DFT results

Within r2SCAN, Sc substituting for Hf in Hf2TiNbSi8 in C222 (1 in 8) is found to have a mean density of states in a window of roughly ±0.4 eV centred on EF of 0.269 states/eV per atom.

Within r2SCAN, Cu replacing Au (Cu_Au) in InAu2Ni in P4/mmm (1 in 16) is found to have a mean density of states in a window of roughly ±0.4 eV centred on EF of 0.449 states/eV per atom.

Within OFR2, the (001) surface of Sc2GeTe4 in P-1 (19.2 Å film) is found to have an E_vac − E_VBM of 4.89 eV.

A neutral Al vacancy defect (Vac_Al) (6-fold site) in SnAl5Sr5 in P-6m2 (44-atom cell, from the pure elements) was studied in LDA (remark: doubtful: it includes the strain energy of another functional's geometry), where its E_f equals 1.68 eV.

Within r2SCAN, InSb-IV in Cmcm is found to have a mean density of states in a window of roughly ±0.4 eV centred on EF of 0.373 states/eV per atom.

Within LAK, WMoBa2O6 in Fm-3m is found to have a mean density of states in a window of roughly ±0.4 eV centred on EF of 0.194 states/eV per atom, an electron spin polarization in an energy window around EF of -95.72 %, a maximum site-projected spin moment of 2.147 μB and a mixing energy relative to BaMoO3 and BaWO3 in the Pm-3m structure of -109.5 meV per atom.

PuOBr in P4/nmm was studied in HSE06, where its total magnetic moment per atom equals 1.67 μB per atom.

HgCdSn4Se2Te4 in C2 was studied in LDA (remark: doubtful: it includes the strain energy of another functional's geometry), where its mixing energy relative to Sn2HgSeTe2 and Sn2CdSeTe2 in the Imm2 structure equals 1.862 meV per atom.

Within HSE06, AlNiW(100) surface in Cmmm (8.1 Å film) is found to have a mean density of states in a window of roughly ±0.2 eV centred on EF of 0.615 states/eV per atom.

SrAuZn2Sn in I4mm was studied in MS1, where its mean density of states in a window of roughly ±0.4 eV centred on EF equals 0.360 states/eV per atom.

N replacing O (N_O) in Li2O in P4_2/mnm (1 in 8) was studied in AK13, where its net spin magnetisation per cell equals 0.999 μB and its maximum site-projected spin moment equals 0.586 μB.

A neutral O vacancy defect (Vac_O) (site 2 of 4) in distorted-rutile NbO2 in I4_1/a (48-atom cell, O-rich) was studied in r2SCAN, where its E_f equals 6.28 eV.

L12 Pd3Ti was studied in MS-B86bl, where its mean density of states in a window of roughly ±0.4 eV centred on EF equals 0.681 states/eV per atom.

Within PBEsol, Cu replacing Mn (Cu_Mn) in a sheet of MnCa2I6 (1 in 4) is found to have a work function Φ of 5.86 eV.

ReKCl6 in Fm-3m was studied in PBEsol, where its heat of formation equals -0.96 eV/atom.

Cu3SbTe4 in I-42m was studied in r2SCAN, where its V/N equals 27.9 A^3/atom.

A neutral Cu interstitial in RbYTl2Cl6 in R3 (30-atom cell) was studied in r2SCAN, where its computed largest energy gap near the Fermi level equals 2.080 eV and its computed HOMO-LUMO energy gap ΔEHL equals 0.000 eV.

Within HSE06, Cd2SSe(110) surface in I-42d (4.2 Å film) is found to have a computed band gap of 2.91 eV.

Within r²SCAN+rVV10, Ni5Ir4 in I4/mmm is found to have a mean density of states in a window of roughly ±0.2 eV centred on EF of 1.433 states/eV per atom.

A neutral Al vacancy defect (Vac_Al) in θ-CuAl2 in I4/mcm (24-atom cell) was studied in AM05, where its mean density of states in a window of roughly ±0.4 eV centred on EF equals 0.365 states/eV per atom.

Within r2SCAN, a neutral Pt vacancy (site 2 of 4) in Y2TaPt9 in P4/mmm (24-atom cell) is found to have a mean density of states in a window of roughly ±0.4 eV centred on EF of 0.362 states/eV per atom.

Ge replacing C (Ge_C) in alpha-Ti3C2Si (1 in 16) was studied in HSE06, where its substitutional energy equals 4.42 eV.

Within PET-OMAD-S (machine-learned potential), VTiC in R3m is found to have a bulk modulus of 175 GPa.

Within r²SCAN+D4, a neutral O interstitial defect (O_i) in InZn2Ca2 in P4/mbm (30-atom cell) is found to have a mean density of states in a window of roughly ±0.4 eV centred on EF of 0.495 states/eV per atom.

Within optB88-vdW, alpha-WNbLiO6(100) surface (7.0 Å film) is found to have a computed Eg (direct) of 2.713 eV.

glaserite-type Mo2NaK3O8 in P-3m1 was studied in r2SCAN, where its computed largest energy gap near the Fermi level equals 4.966 eV and its computed HOMO-LUMO energy gap ΔEHL equals 4.966 eV.

Within r2SCAN, Al2InBP4 in Amm2 is found to have a computed largest energy gap near the Fermi level of 0.811 eV and a computed HOMO-LUMO energy gap ΔEHL of 0.811 eV.

Within HSE06, VZrS4(010) surface in Pc (18.1 Å film) is found to have a maximum site-projected spin moment of 1.780 μB.

Within HSE06, Pb4SSe2Te(110) surface in P4/mmm (9.2 Å film) is found to have a surface energy σ of 0.16 J/m^2.

TaLaGe in P4/nmm was studied in HSE06, where its mean density of states in a window of roughly ±0.2 eV centred on EF equals 0.582 states/eV per atom.

Within PET-OMat-S (machine-learned potential), Fe2MnSnN in P4/mmm is found to have a bulk modulus of 80 GPa.

Pt2IrMn in P4/mmm was studied in r2SCAN, where its mean density of states in a window of roughly ±0.4 eV centred on EF equals 0.738 states/eV per atom and its maximum site-projected spin moment equals 3.835 μB.